DFT results

In₃AsSb₂ (space group P3m1), (11-20) face, 6.8 Å thin film
functional: PBEsol
IP: 4.72 eV